First-principles data

We ran r²SCAN on an O atom (bonded to 1 Ga and 2 Zn; 3.11 Å from the defect) at interstitial H (charge -1; as a hydroxyl; nearest metals Ga at 2.3 Å, Zn at 2.6 Å, Zn at 2.7 Å, Ga at 2.7 Å and Ga at 3.4 Å) in Ga-Zn-O in the amorphous phase (Ga:Zn at. ratio 1:5) (remark: such values missed their lab check; a learned potential made the glass; metals trap two of the electrons, and in HSE06 such forms are almost never as stable as charge +1) and found that its ¹⁷O QCC (C_Q) is 5.47 MHz and its electric-field-gradient (EFG) asymmetry η is 0.36.

We ran HSE06 on r²SCAN geometries on an O atom (bonded to 4 In; 3.61 Å from the defect) at interstitial H (charge +1; as a hydroxyl; nearest metals In at 2.4 Å, In at 2.7 Å, In at 2.8 Å, In at 2.9 Å and In at 3.7 Å) in In₂O₃ (amorphous) (remark: such values missed their lab check; a learned potential made the glass; the sign means little, as η is near 1) and found that its ¹⁷O QCC (C_Q) is 1.64 MHz.

When an O atom (bonded to 2 Ga and 1 Zn at 1.83 to 1.91 Å) in Ga-Zn-O in the amorphous phase (Ga:Zn at. ratio 5:1) (melt-quench model no. 3, without defects) is calculated with HSE06 on r²SCAN geometries (remark: such values missed their lab check; a learned potential made the glass), the ¹⁷O QCC (C_Q) is 4.76 MHz.

We ran HSE06 on r²SCAN geometries on an O atom (bonded to 2 In, 1 Ga and 1 Zn at 2.04 to 2.33 Å) in amorphous In-Ga-Zn-O (In:Ga:Zn = 1:4:1) (melt-quench model no. 7, without defects) (remark: such values missed their lab check; a learned potential made the glass) and found that its ¹⁷O QCC (C_Q) is 3.31 MHz.

We ran r²SCAN on an O atom (bonded to 2 In and 2 Zn at 2.02 to 2.19 Å) in In-Zn-O in the amorphous phase (In:Zn at. ratio 2:1) (melt-quench model no. 7, without defects) (remark: such values missed their lab check; a learned potential made the glass) and found that its ¹⁷O QCC (C_Q) is -1.91 MHz and its electric-field-gradient (EFG) asymmetry η is 0.51.

When an O atom (bonded to 1 In and 2 Zn; 3.15 Å from the defect) at interstitial H (charge -1; as a hydroxyl; nearest metals Zn at 2.5 Å, Zn at 2.6 Å, Zn at 2.6 Å, In at 2.7 Å and In at 2.7 Å) in In-Zn-O in the amorphous phase (In:Zn at. ratio 1:2) is calculated with LAK on r²SCAN geometries (remark: such values missed their lab check; a learned potential made the glass; it may ionize in a larger cell; metals trap two of the electrons, and in HSE06 such forms are almost never as stable as charge +1; includes a lasting rearrangement of the glass), the ¹⁷O QCC (C_Q) is 4.44 MHz.

We ran HSE06 on r²SCAN geometries on an O atom (bonded to 1 In and 2 Ga; 2.48 Å from the defect) at interstitial H (charge -1; as H on metal; nearest metals Ga at 1.6 Å, Ga at 1.8 Å, Ga at 2.9 Å, Ga at 3.1 Å and In at 3.2 Å) in In-Ga-O in the amorphous phase (In:Ga at. ratio 1:2) (remark: such values missed their lab check; a learned potential made the glass; usually not the lowest form at this charge; includes a lasting rearrangement of the glass) and found that its ¹⁷O QCC (C_Q) is 5.21 MHz.

We ran HSE06 on r²SCAN geometries on an O atom (bonded to 1 In, 1 Ga and 2 Zn at 1.89 to 2.46 Å) in amorphous In-Ga-Zn-O (In:Ga:Zn = 2:1:2) (melt-quench model no. 6, without defects) (remark: such values missed their lab check; a learned potential made the glass) and found that its ¹⁷O QCC (C_Q) is -2.33 MHz.

We ran LAK on r²SCAN geometries on an O atom (bonded to 1 In and 2 Ga; to 1 In and 3 Ga without the defect; 2.95 Å from the defect) at interstitial H (charge -1; as a hydroxyl; nearest metals Ga at 2.2 Å, Ga at 2.3 Å, In at 2.7 Å, Ga at 3.3 Å and Ga at 3.6 Å) in In-Ga-O in the amorphous phase (In:Ga at. ratio 1:5) (remark: such values missed their lab check; a learned potential made the glass; the structure isn't a minimum in HSE06; it may ionize in a larger cell; metals trap two of the electrons, and in HSE06 such forms are almost never as stable as charge +1) and found that its ¹⁷O QCC (C_Q) is 4.95 MHz.

When an O atom (bonded to 2 Ga and 1 Zn at 1.81 to 1.95 Å) in amorphous Ga-Zn oxide (Ga:Zn = 2:1) (defect-free, quenched sample 6) is calculated with HSE06 on r²SCAN geometries (remark: such values missed their lab check; a learned potential made the glass), the ¹⁷O QCC (C_Q) is 5.62 MHz.

When an O atom (bonded to 3 In and 1 Ga; 3.11 Å from the defect) at interstitial H (charge -1; as a hydroxyl; nearest metals In at 2.4 Å, In at 2.5 Å, In at 2.5 Å, In at 2.6 Å and Ga at 3.0 Å) in amorphous In-Ga oxide (In:Ga = 2:1) is calculated with HSE06 on r²SCAN geometries (remark: such values missed their lab check; a learned potential made the glass; metals trap two of the electrons, and in HSE06 such forms are almost never as stable as charge +1; includes a lasting rearrangement of the glass), the ¹⁷O QCC (C_Q) is 4.31 MHz.

When an O atom (bonded to 1 In and 2 Zn; to 2 In and 2 Zn without the defect; 2.14 Å from the defect) at an O vacancy (charge 0; the missing O was bonded to 1 In and 2 Zn; nearest metals Zn at 1.9 Å, Zn at 2.0 Å, Ga at 2.7 Å, In at 2.7 Å and Zn at 3.5 Å) in amorphous In-Ga-Zn oxide (In:Ga:Zn = 1:1:2) is calculated with HSE06 on r²SCAN geometries (remark: such values missed their lab check; a learned potential made the glass), the ¹⁷O QCC (C_Q) is -2.99 MHz.

We ran LAK on r²SCAN geometries on an O atom (bonded to 3 In and 1 Zn; 2.96 Å from the defect) at an O vacancy holding one H (charge -1; as H on metal; the missing O was bonded to 2 In and 2 Zn; nearest metals Zn at 1.5 Å, In at 1.7 Å, Zn at 2.1 Å, In at 2.5 Å and In at 3.5 Å) in amorphous In-Ga-Zn oxide (In:Ga:Zn = 2:1:3) (remark: such values missed their lab check; a learned potential made the glass; it may ionize in a larger cell; metals trap two of the electrons, and in HSE06 such forms are almost never as stable as charge +1) and found that its ¹⁷O QCC (C_Q) is 2.59 MHz.

When an O atom (bonded to 3 In and 1 Zn; 2.98 Å from the defect) at an O vacancy with one H 2.8 Å away (charge -1; as H on metal; the missing O was bonded to 2 In and 1 Zn; the metals nearest to the vacant site are In at 1.8 Å, Zn at 1.9 Å, In at 2.5 Å, Zn at 2.7 Å and In at 3.6 Å) in In-Zn-O in the amorphous phase (In:Zn at. ratio 5:1) is calculated with r²SCAN (remark: such values missed their lab check; a learned potential made the glass; it may ionize in a larger cell; metals trap two of the electrons, and in HSE06 such forms are almost never as stable as charge +1), the ¹⁷O QCC (C_Q) is 3.69 MHz and the electric-field-gradient (EFG) asymmetry η is 0.37.

When an O atom (bonded to 2 In and 1 Ga; 3.71 Å from the defect) at interstitial H (charge -1; as a hydroxyl; nearest metals Ga at 2.6 Å, In at 2.6 Å, In at 2.6 Å, Ga at 3.1 Å and In at 3.2 Å) in In-Ga-O in the amorphous phase (In:Ga at. ratio 1:1) is calculated with LAK on r²SCAN geometries (remark: such values missed their lab check; a learned potential made the glass; it may ionize in a larger cell; metals trap two of the electrons, and in HSE06 such forms are almost never as stable as charge +1; includes a lasting rearrangement of the glass), the ¹⁷O QCC (C_Q) is 5.54 MHz.

When an O atom (bonded to 1 In and 3 Zn; 3.91 Å from the defect) at an O vacancy (charge 0; the missing O was bonded to 2 In and 2 Zn; nearest metals In at 1.7 Å, Zn at 1.9 Å, Zn at 2.1 Å, In at 2.9 Å and Zn at 3.2 Å) in In-Zn-O in the amorphous phase (In:Zn at. ratio 1:5) is calculated with HSE06 on r²SCAN geometries (remark: such values missed their lab check; a learned potential made the glass; it may ionize in a larger cell), the ¹⁷O QCC (C_Q) is 1.34 MHz.